Calculated properties

formula & symmetry & method & wavelength (dip in reflectance) [nm] & reflectance (dip in reflectance) [%] \\
\hline
Ba2MgPd2 & C2/m & r2SCAN & 450 & 40 \\
Y3AgAl8 & R3m & r2SCAN & 410 & 57 \\
HfTaNb2 & Fm-3m & r2SCAN & 510 & 36 \\
Sc6FeCo & I4/mmm & r2SCAN & 600 & 43 \\
La2YTe3 & Immm & r²SCAN+rVV10 & 480 & 11 \\
BaMg4In2 & P42/mnm & r2SCAN & 490 & 65 \\
Sc6RhCu5 & Cmmm & r2SCAN & 480 & 29 \\
Ba2IrN & I-42d & r²SCAN+rVV10 & 550 & 35 \\